{"formula": "MoxNb1−xSe2 (x = 0.5)", "sg": "P63/mmc, No. 194", "case": "substitutionally disordered alloy", "xc": "r²SCAN+rVV10", "mean nearest neighbour distances (Mo–Se) [Å]": 2.54, "mean nearest neighbour distances (Nb–Se) [Å]": 2.59}
{"formula": "AlGaPt4Sc2", "sg": "P-3m1, No. 164", "case": "(10-11) slab, Al termination above Sc", "xc": "r²SCAN", "work function [eV]": 3.60}
{"formula": "HfTi7N8", "sg": "Fm-3m", "case": "neutral Ti vacancy, site 24d at 0 0.25 0.25, Ti-rich", "xc": "r²SCAN", "formation energy [eV]": 2.74}
{"formula": "CuLa3GeSe7", "sg": "P63, No. 173", "case": "magnesium substituting for copper (Mg_Cu), growth conditions most conducive to defect formation", "xc": "r²SCAN+rVV10 with HSE06 band edges", "remark": "further charges may be stable", "formation energy with Fermi level in mid gap [eV]": 0.47}
{"formula": "tetragonal perovskite HfSrO3", "case": "(100) slab, O termination above SrHfO", "xc": "r²SCAN", "surface energy [J/m²]": 1.39}
{"formula": "brownmillerite-type Al2Ca2O5", "case": "lithium substituting for calcium (Li_Ca)", "xc": "r²SCAN with HSE06 band edges", "remark": "further charges may be stable", "unpaired electrons (charge 0)": 1, "unpaired electrons (charge -1)": 0.00}
{"formula": "TiLiF5", "sg": "C2/c, No. 15", "case": "gallium substituting for titanium (Ga_Ti)", "xc": "r²SCAN with HSE06 band edges", "remark": "further charges may be stable", "zero phonon line (electron capture at charge 0) [eV]": 3.12, "relaxation energy (electron capture at charge 0) [eV]": 2.41, "mean phonon energy (electron capture at charge 0) [meV]": 55, "lower bound on the Huang Rhys factor (electron capture at charge 0)": 43.9, "classical barrier to nonradiative capture (electron capture at charge 0) [eV]": 0.05}
{"formula": "Si-I", "case": "arsenic substitutional complexed with a platinum substitutional (As_Si–Pt_Si)", "xc": "r²SCAN", "lowest energy found relative to the nearest pair (charge -1, 3.85 Å apart) [eV]": 0.27, "lowest energy found relative to the nearest pair (charge -1, 4.52 Å apart) [eV]": 0.41, "lowest energy found relative to the nearest pair (charge -1, 5.45 Å apart) [eV]": 0.49}
{"formula": "CuAl2-type NiTa2", "case": "(110) slab, 2 Ta termination above Ta", "xc": "r²SCAN", "work function [eV]": 3.86}
{"formula": "M-type TaGdO4", "case": "(11-1) slab, O termination above Gd, from the bulk band edges", "xc": "r²SCAN", "ionization potential [eV]": 5.87}
{"formula": "Ca3B2O6", "sg": "R-3c, No. 167", "case": "vacant boron site (Va_B)", "xc": "r²SCAN with HSE06 band edges", "transition level above valence band (+2/+1) [eV]": 0.76, "transition level below conduction band (+2/+1) [eV]": 5.99, "transition level above valence band (+1/0) [eV]": 2.35, "transition level below conduction band (+1/0) [eV]": 4.41, "transition level above valence band (0/-1) [eV]": 2.35, "transition level below conduction band (0/-1) [eV]": 4.41}
{"formula": "Zn4P6N12S", "sg": "I-43m, No. 217", "case": "carbon substituting for nitrogen (C_N)", "xc": "HSE", "transition level above valence band (+1/0) [eV]": 0.26, "transition level below conduction band (+1/0) [eV]": 5.56, "transition level above valence band (0/-1) [eV]": 2.40, "transition level below conduction band (0/-1) [eV]": 3.42}